DFT results

Task: estimate the HSE06 hybrid DFT result for B on Al's site next to a vacancy of N in wurtzite AlN [P63mc] (in its lowest form at each charge) (remark: a charge isn't stable at this strain; not checked against measurements).
Answer: transition level above the valence band top at +2% biaxial strain in the (001) plane (+1/0) 4.468 eV